Computed values

Formula	Space group	Functional	Result
Cu<sub>4</sub>In intermetallic	I4/m, #87	r²SCAN	400–700 nm absorption cross section per volume of a sphere in water in the small-particle limit 25 μm²/μm³; 700–1350 nm absorption cross section per volume of a sphere in water in the small-particle limit 0.61 μm²/μm³
BaAg<sub>6</sub>Al<sub>4</sub> intermetallic	P-6m2, #187	r²SCAN	R at λ = 450 nm 64 %; R at λ = 550 nm 64 %; R at λ = 633 nm 69 %; R at λ = 650 nm 71 %